First-principles data

compound & space group & functional & result & experiment \\
\hline
HgSnF$_6$ & #148 & r2SCAN & maximum zone-center phonon frequency without the nonanalytic correction 589 cm-1; Raman scattering efficiency of the strongest peak in the 120–400 cm⁻¹ range 44.3 10⁻⁹ per cm and steradian; combined scattering efficiency of all Raman peaks from 120 to 400 cm⁻¹ (longitudinal optical phonons omitted) 108.1 10⁻⁹ per cm and steradian; fraction of the full spectrum's integrated Raman intensity due to the strongest line from 120 to 400 cm⁻¹ 23 % & - \\
SrPt$_3$P & #107 & anisotropic Eliashberg theory in PBEsol & anisotropic Eliashberg T$_c$ 4.2 K & SrPt3P (P4/nmm): superconducting temperature 8.5 K (single crystal, electrical resistivity) \\